According to ωB97M-V//PBE0-D3(BJ), the gas-phase reaction AlMe2(OiPr) + H2O → AlMe(OH)(OiPr) + CH4 (remark: not checked against measurements; the reactants first form a complex; the barrier from the reactants' complex may be much higher) has a single-step enthalpy of the transition state relative to separated reactants at 298 K of -5.9 kJ mol⁻¹, a Δ‡G (one step, 298 K, 1 bar, from separated reactants) of 40 kJ mol⁻¹, a Δ‡G (one step, 500 K, 1 bar, from separated reactants) of 71 kJ mol⁻¹ and a Δ‡G (one step, 700 K, 1 bar, from separated reactants) of 102 kJ mol⁻¹. According to CCSD(T)//PBE0-D3(BJ), the gas-phase reaction SiMe3(NMe2) + H2O → SiMe3(OH) + HNMe2 (remark: not checked against measurements; the barrier from the reactants' complex may be much higher) has a single-step enthalpy of the transition state relative to separated reactants at 298 K of 82.7 kJ mol⁻¹. At the PBE0-D3(BJ)//ωB97X-D3(BJ) level, the gas-phase reaction Si(CH3)2(N(CH3)2)2 + Si(NH2)4 → Si(CH3)2(N(CH3)2)(NHSi(NH2)3) + HN(CH3)2 (second reactant: a molecular model of an amino group; surface modeled: silicon nitride) (remark: not checked against measurements) shows a Δ‡H at 298 K (singlet PES, referenced to separated reactants) of 125.7 kJ mol⁻¹. According to PW6B95-D3(BJ)//ωB97X-D3(BJ), the gas-phase reaction HfCl4 + Si(OCH3)(OSiH3)3 → Hf(OSi(OSiH3)3)Cl3 + CH3Cl (second reactant: a molecular model of a methoxy group; surface modeled: silica) (remark: not checked against measurements; another of the model's groups binds in the highest saddle, which may lie too low) has a Δ‡H at 298 K (singlet PES, referenced to separated reactants) of 119.1 kJ mol⁻¹. At the optB88-vdW//PBE0-D3(BJ) level, the gas-phase reaction SiH3OCH3 → SiHOCH3 + H2 (remark: the same calculation in ωB97M-V missed its lab check on main-group barriers) shows an enthalpy of activation at 298 K for a single step of 239.0 kJ mol⁻¹. According to CCSD(T)//ωB97X-D3(BJ), the vapor-phase abstraction reaction of Zn(C2H5)2 with hydrogen atoms producing Zn(CH3CH)(C2H5) and H2 (remark: the same calculation in ωB97M-V missed its lab check on activation energies; its basis overbinds saddles with such heavy atoms, so the barrier is probably too low) has a doublet TS enthalpy relative to isolated reactants (T = 298 K) of 21.2 kJ mol⁻¹. At the ωB97M-V//PBE0-D3(BJ) level, the gas-phase reaction Hf(OMe)3(OEt) → Hf(OH)(OMe)3 + C2H4 (remark: not checked against measurements) shows a ΔH‡ (298 K), one step of 275.1 kJ mol⁻¹, a GTS − G_reactants at 298 K and 1 bar, single step of 273 kJ mol⁻¹, a GTS − G_reactants at 500 K and 1 bar, single step of 271 kJ mol⁻¹ and a GTS − G_reactants at 700 K and 1 bar, single step of 268 kJ mol⁻¹. According to ωB97M-V//ωB97X-D3(BJ), the gas-phase protolysis Ru(EtCp)(dmpd) + CH3OH → Ru(CH3O)(dmpd) + EtCpH (EtCpH: 1-ethylcyclopentadiene, dmpd: 2,4-dimethylpentadienyl) (remark: this method missed its lab check on activation energies; the saddle lies below the separated products) has a Δ‡H at 298 K (singlet PES, referenced to separated reactants) of 167.6 kJ mol⁻¹. According to r²SCAN-D4//ωB97X-D3(BJ), the gas-phase abstraction Ir(MeCp)(cod) + H → Ir(cyclo[C(CH2)CHCHCHCH])(cod) + H2 (cod: 1,5-cyclooctadiene) (remark: the same calculation in ωB97M-V missed its lab check on activation energies) has a doublet TS enthalpy relative to isolated reactants (T = 298 K) of -3.8 kJ mol⁻¹. According to PBE0-D3(BJ)//ωB97M-V, the gas-phase reaction Hf(NiPr2)4 → HfH(NiPr2)3 + iPrN=CMe2 (remark: not checked against measurements) has a ΔH‡ (298 K), one step of 163.0 kJ mol⁻¹. At the r²SCAN-D4//PBE0-D3(BJ) level, the gas-phase reaction IrCp(chd) + H2 → IrH(chd) + CpH (chd: 1,3-cyclohexadiene) (remark: not checked against measurements; the saddle lies below the separated products; oxidative addition wasn't searched) shows a single-step enthalpy of the transition state relative to separated reactants at 298 K of 125.5 kJ mol⁻¹. At the r²SCAN-D4//ωB97X-D3(BJ) level, the gas-phase reaction Hf(N(CH3)2)3Cp + HOSiH2OSiH2OH → Hf(OSiH2OSiH2OH)(N(CH3)2)2Cp + HN(CH3)2 (second reactant: a molecular model of a pair of neighbouring silanols; surface modeled: silica) (remark: not checked against measurements; a proton relay through the neighboring OH wasn't searched, and can be far lower) shows a Δ‡H at 298 K (singlet PES, referenced to separated reactants) of -57.7 kJ mol⁻¹. According to PW6B95-D3(BJ)//ωB97X-D3(BJ), the gas-phase reaction WCl5 + Si(OH)(CH3)(OSiH3)2 → W(OSi(CH3)(OSiH3)2)Cl4 + HCl (second reactant: a molecular model of a silanol beside a methyl; surface modeled: a low-k organosilicate) (remark: not checked against measurements; strong spin-orbit coupling is left out) has a doublet TS enthalpy relative to isolated reactants (T = 298 K) of -28.3 kJ mol⁻¹. At the r²SCAN-D4//ωB97X-D3(BJ) level, the gas-phase reaction Al(CH3)3 + Si(OCH3)(OSiH3)3 → Al(CH3O)(CH3)2 + Si(CH3)(OSiH3)3 (second reactant: a molecular model of a methoxy group; surface modeled: silica) (remark: not checked against measurements) shows a Δ‡H at 298 K (singlet PES, referenced to separated reactants) of 10.2 kJ mol⁻¹. According to ωB97M-V//ωB97X-D3(BJ), the gas-phase reaction CH3CH2SH + SiH(OSiH3)3 → H2 + Si(OSiH3)3(SCH2CH3) (second reactant: a molecular model of a hydride; surface modeled: silica) (remark: not checked against measurements) has a Δ‡H at 298 K (singlet PES, referenced to separated reactants) of 186.7 kJ mol⁻¹. At the CCSD(T)//PBE0-D3(BJ) level, the gas-phase reaction Si(nPr)(OMe)3 → SiH(OMe)3 + propene (remark: not checked against measurements) shows a ΔH‡ (298 K), one step of 327.7 kJ mol⁻¹.